DFT results

Be₅Hg₃Te₁₀Zn₂ (#21) | DFT (r2SCAN) | shallow-donor binding energy in the hydrogenic effective-mass approximation 40.3 meV | orbit radius of a donor electron in the hydrogenic model 14.1 Å | static dielectric constant for point-charge screening 12.3